Simulation summary

Q: What does DFT (PBEsol) give for LiAgCo2O4 (C2/m)?
A: The formation enthalpy is -1.06 eV atom⁻¹.

Task: estimate the r2SCAN meta-GGA result for rutile (TiO₂).
Answer: formation enthalpy -3.36 eV atom⁻¹
Experimentally, TiO2 (P42/mnm) has a formation enthalpy of -944 kJ/mol (rutile, 298 K).

Q: What does MACE-MPA-0 (machine-learned potential) give for Au₄Al₅Ga₃ (P4̄2m) (P4̄2m ordered phase, 58% dissimilar pairs)?
A: The formation enthalpy is -0.35 eV atom⁻¹.

Task: estimate the PET-OMat-S (machine-learned potential) result for MnCuTe₂ (P4/mmm).
Answer: formation enthalpy -0.03 eV atom⁻¹

Task: estimate the DFT (PBEsol) result for Cd₂Zn₂Se₂TeS (P3).
Answer: formation enthalpy -0.56 eV atom⁻¹

Task: estimate the DFT (PBEsol) result for BaSrPbSnO₆ (P3m1) (remark: doubtful: it includes the strain energy of another functional's geometry).
Answer: formation enthalpy -1.82 eV atom⁻¹

Task: estimate the MACE-MPA-0 (machine-learned potential) result for La2O3 (Pnma).
Answer: formation enthalpy -3.52 eV atom⁻¹
Measurements on La2O3 (A-type, P-3m1) find a formation enthalpy of -1793.7 kJ/mol, or -3.7181 eV/atom (298 K).

Task: estimate the DFT (PBE) result for GeZrO₃ (Pm3̄m).
Answer: formation enthalpy -2.06 eV atom⁻¹

Q: What does DFT (PBEsol) give for HfAgSi₂ (P4/nmm)?
A: The formation enthalpy is -0.38 eV atom⁻¹.

Q: What does r2SCAN meta-GGA give for Ba₃ZrTi₂O₉ (Cmm2)?
A: The formation enthalpy is -3.52 eV atom⁻¹.

Q: What does rSCAN give for Ni₃Zn₃Pb₂ (Pmm2) (remark: doubtful: it includes the strain energy of another functional's geometry)?
A: The formation enthalpy is 0.10 eV atom⁻¹.

Q: What does AM05 give for LaLuAl₂O₆ (P3̄m1) (remark: doubtful: it includes the strain energy of another functional's geometry)?
A: The formation enthalpy is -3.21 eV atom⁻¹.

Task: estimate the DFT (PBEsol) result for LaTaO₄ (P4̄m2).
Answer: formation enthalpy -3.02 eV atom⁻¹

Q: What does DFT (PBE) give for Y₃Sc₂InN₆ (P3m1)?
A: The formation enthalpy is -1.42 eV atom⁻¹.

Task: estimate the AM05 result for V₁₀Pb₃Si₃ (P6̄2m) (remark: doubtful: it includes the strain energy of another functional's geometry).
Answer: formation enthalpy 0.05 eV atom⁻¹

Task: estimate the DFT (PBEsol) result for ZnCdSn₂O₆ (R3).
Answer: formation enthalpy -1.56 eV atom⁻¹